Computed values

| Compound | Symmetry | System | Method | Mean outward shift of the defect site's first shell of neighbours [Å] | Largest shift of a host atom [Å] |
|---|---|---|---|---|---|
| PdIn2 | I4/mcm | neutral In vacancy, 24-atom cell | DFT-r2SCAN | -0.026 | 0.249 |